crystal  space group  observed  method  result
MgCrO2  I4/mcm, tetragonal  -  r2SCAN+U  ρ 4.19 g/cm^3; signed distance to the hull of all other phases (positive above) 236 meV/atom
Lu2Hf4O11  Cm, monoclinic  -  DFT-r2SCAN  ρ 10.19 g/cm^3; signed distance to the hull of all other phases (positive above) 34 meV/atom; cohesion energy 7.64 eV per atom
ordered RbNa0.5Li0.5Te  P-4m2, tetragonal  -  DFT-r2SCAN  ρ 3.58 g/cm^3; signed distance to the hull of all other phases (positive above) 17 meV/atom; cohesion energy 2.67 eV per atom
NeTl2Ca3O4  P-3m1, trigonal  -  r2SCAN+rVV10  ρ 5.80 g/cm^3; cohesion energy 4.45 eV per atom
Y2CF2  P-3m1, trigonal  -  DFT-r2SCAN  ρ 5.15 g/cm^3; signed distance to the hull of all other phases (positive above) -106 meV/atom; cohesion energy 6.23 eV per atom
Cs6Cu3Cl10  P1, triclinic  -  r2SCAN+rVV10  ρ 4.07 g/cm^3; signed distance to the hull of all other phases (positive above) 32 meV/atom; cohesion energy 3.33 eV per atom; D(EF) 0.14 per eV per atom
KScV3O5  P2/m, monoclinic  -  r2SCAN+U  ρ 4.60 g/cm^3; signed distance to the hull of all other phases (positive above) 28 meV/atom
NaIrO3  Cmcm  -  DFT-r2SCAN  ρ 7.84 g/cm^3; signed distance to the hull of all other phases (positive above) -11 meV/atom; cohesion energy 4.53 eV per atom; D(EF) 0.47 per eV per atom
Pr2Lu4O9  Cm  -  DFT-r2SCAN  ρ 8.85 g/cm^3; signed distance to the hull of all other phases (positive above) 45 meV/atom
NaCuCl2  I-42d, tetragonal  -  DFT-PBE  ρ 2.66 g/cm^3; signed distance to the hull of all other phases (positive above) 55 meV/atom; cohesion energy 2.96 eV per atom
Na3NbO4  Pmn21, orthorhombic  Na3NbO4 (monoclinic, C2/m): density = 3.84 g/cm³  DFT-r2SCAN  ρ 2.99 g/cm^3; cohesion energy 5.02 eV per atom
GdBeSi  P63/mmc, hexagonal  -  DFT-r2SCAN  ρ 5.99 g/cm^3; cohesion energy 4.83 eV per atom; D(EF) 0.41 per eV per atom
LiBO  Imma, orthorhombic  -  DFT-PBE  ρ 2.46 g/cm^3; signed distance to the hull of all other phases (positive above) 585 meV/atom; cohesion energy 4.85 eV per atom; D(EF) 0.01 per eV per atom
KMnCl3  Imma, orthorhombic  KMnCl3 (tetragonal perovskite): density = 2.67 g/cm³ (flotation in toluene)  r2SCAN+rVV10  ρ 2.76 g/cm^3; signed distance to the hull of all other phases (positive above) 7 meV/atom; cohesion energy 3.62 eV per atom
Ta4Nb2Si2B  Amm2, orthorhombic  -  DFT-PBE  ρ 11.55 g/cm^3; signed distance to the hull of all other phases (positive above) 112 meV/atom; cohesion energy 7.37 eV per atom; D(EF) 0.54 per eV per atom
beta-cristobalite-type GeO2  I-42d  GeO2 (phase not stated): density = 4.228 g/cm³ (given as specific gravity), cohesive energy = 5.01 eV per atom (heats of formation)  DFT-PBE  ρ 3.46 g/cm^3; cohesion energy 4.92 eV per atom